DFT results

- 2H-AlN, Cr interstitial, charge +3, 3 unpaired electrons: r2SCAN meta-GGA dNN(Cr–N) 1.93 Å, radial force constant of the shortest Cr–N pair 11.2 eV/Å², Cr–N distance (2nd to 3rd nearest N atoms) 2.07 Å, Cr–N stretching force constant for the 2nd to 3rd nearest N atoms 4.3 eV/Å², chromium–nitrogen separation for the 4th to 5th closest neighbouring nitrogen atoms 2.15 Å, k_stretch(Cr–N) for the 4th–5th nearest N 2.0 eV/Å²